Simulation summary

| compound | theory | remark | result |
|---|---|---|---|
| Mo(110) with adsorbed MoO2(C2H4)I | rev-vdW-DF2 | - | d_min(Mo_ads-Mo_surf) 2.51 angstrom; shortest C–Mo bond length between adsorbate and surface 2.21 angstrom; shortest H–Mo bond length between adsorbate and surface 2.03 angstrom; shortest I–Mo bond length between adsorbate and surface 2.92 angstrom; shortest O–Mo bond length between adsorbate and surface 2.09 angstrom; adsorbate Mo–C bond length 2.38 angstrom |
| Mo((CH3)3CN)2(HN(CH3)2)N adsorbed on Mo/N-terminated β-Mo2N(001) | rev-vdW-DF2 | the program warned about an electronic state | d_min(Mo_ads-Mo_surf) 2.70 angstrom; shortest H–Mo bond length between adsorbate and surface 2.17 angstrom; shortest N–Mo bond length between adsorbate and surface 2.05 angstrom; maximum C–C bond distance in the adsorbate 1.54 angstrom; largest Mo-N bond length inside the adsorbate 2.39 angstrom; largest C-N bond length inside the adsorbate 1.48 angstrom |